First-principles data

Crystal, Symmetry, System, Method, Remark, Result
Ta on the Sc site at the Σ5 (210)[001] symmetric tilt grain boundary of L1_2 Al3Sc, -, 0.89 solute atoms per nm², LAK + Landauer transport, the same calculation in r2SCAN missed its lab check on pure metals' clean boundaries; may not be converged, additional specific resistance due to the solute 0.010 fΩ m²; resistance-area product 1.57 fΩ m²; mean probability of electron backscattering at the interface 47.5 %; Landauer conductance per unit area 0.3018 ×10¹⁵ S/m²
amorphous InGaZnO4 film surface with an areal OH density of 6.9/nm², -, "reaction O-H* + Ru(EtCp)2 → O-Ru(EtCp)* + EtCpH (Ru(EtCp)2 = bis(ethylcyclopentadienyl)ruthenium) at a full inhibitor layer of (dimethylamino)trimethylsilane (bound by SiMe3(NMe2) + H* → SiC3H9* + C2H7N; 3.4 per nm²), 1.16 nm² cell", HSE06-D3(BJ)//r2SCAN+rVV10, "not checked against measurements; crowded by its periodic images; from a constrained structure, not a true saddle; one patch of a glass that a learned potential made; the slab has a lower form", activation barrier from the adsorbed state 5.42 eV
gaseous IrCl(PF3)2, -, -, PBE0-D3(BJ), -, "coordination bond length Ir-Cl, central atom to ligand 2.208 Å; coordination bond length Ir-P, central atom to ligand 2.099 Å; IAO atomic charge at the Ir center -0.05 e; Bader partial charge on the Ir centre 0.03 e"
surface reaction CH3OH_ads → CH2OH_ads + H_ads on Mo(110) with 7.1 × 10¹⁴ cm⁻² of preadsorbed F, -, 1.12 nm² cell, harmonic transition-state theory on r2SCAN+rVV10//rev-vdW-DF2, "the same calculation in rev-vdW-DF2 missed its lab check on clean surfaces' barriers; the barrier may be too high, as the path starts above the reactants' lowest state; the layer rearranges into a higher form than its reference, and a lower one may exist", base-10 logarithm of the forward reaction rate constant in s⁻¹ at 200 °C 3.4; base-10 logarithm of the forward reaction rate constant in s⁻¹ at 300 °C 5.0; base-10 logarithm of the forward reaction rate constant in s⁻¹ at 400 °C 6.2
Zr substituting for Ti at the 180° domain wall on (110) in tetragonal PbTiO3, -, "with a and b clamped to SrTiO3, charge 0, defect at (0.5, 0.5, 0.5) of the non-polar parent's cell, one defect per 91 Å² of wall", r2SCAN+rVV10, -, distance from Zr to its nearest bonded neighbour at the lowest-energy domain-wall site 2.03 Å; q_Bader(Zr) at the most stable domain-wall site 2.65 e; distance from Zr to its nearest bonded neighbour in the preferred domain 1.96 Å; q_Bader(Zr) in the preferred domain 2.63 e
short-circuited CoSi2(001)/ZrO2(100)/CoSi2(001) heterostructure with Si-terminated CoSi2 and with ZrO2 in the tetragonal P42/nmc phase, -, "8 cation planes thick, clamped to the polar phase's lattice, pseudocubic indices, fourfold axis in the plane along the polar phase's long axis, fluorite-type CoSi2 strained to fit the film, abrupt single-domain model", LDA on r2SCAN+rVV10 geometries, the same calculation in HSE06 missed its lab check; the film's middle turned polar, interfacial E_C − E_F (top and bottom average) 1.21 eV; hole injection barrier averaged over the top and bottom electrodes 2.56 eV
B-substituted 3C-SiC (F-43m) at a doping level of 3.0×10²¹ atoms/cm³ (6.25% of Si lattice positions), -, "periodic array of neutral dopants, at the undoped r2SCAN lattice, no spin-orbit coupling", r²SCAN, the same calculation in HSE06 missed its lab check, optical (conductivity) effective mass of holes 0.722 m₀; plasma energy E_p without background dielectric screening 2.40 eV
Cl3W, R-3, -, optB88-vdW//rev-vdW-DF2, not checked against measurements; has imaginary modes; open d shells are described poorly without a U, "ΔG_f(200 °C) from W(s) and Cl2(g, 1 bar), harmonic approximation -0.722 eV/atom; ΔG_f(300 °C) from W(s) and Cl2(g, 1 bar), harmonic approximation -0.664 eV/atom; ΔG_f(400 °C) from W(s) and Cl2(g, 1 bar), harmonic approximation -0.607 eV/atom"